BaAg₂SiSe₄ in I4̄2m, #121, +0.5% (001) biaxial strain by MS-B86bl => V/N 27.0 A^3/atom
CdHgZn₂Te₂Se₂ in P2, #3 by MACE-MPA-0+D3(BJ) (machine-learned potential) => V/N 28.7 A^3/atom
CaLaS₂ in R3̄m, #166 by rev-vdW-DF2 => V/N 24.2 A^3/atom
Cs₂SrCaCl₆ in Fm3̄m, #225 by BEEF-vdW => V/N 35.9 A^3/atom
Hg2ZnSeTe2 in Imm2, -1.2% uniaxial strain along [100] by HSE => V/N 30.9 A^3/atom
TiRuAuPt in Pmmm by TPSS => V/N 15.1 A^3/atom
Hg₄Zn₂S₃Se₃ in P3m1, #156, -2.25% (0001) biaxial strain by PBEsol+U => V/N 24.1 A^3/atom
Li₅CuO₄ in C2/m, #12, -1.5% (100) biaxial strain by GGA-PBEsol => V/N 9.2 A^3/atom